First-principles data

| formula | space group | functional | remark | calculated band gap [eV] |
|---|---|---|---|---|
| YFeB2O6 | R-3 | PBEsol+SOC | not the ground state | 0.71 |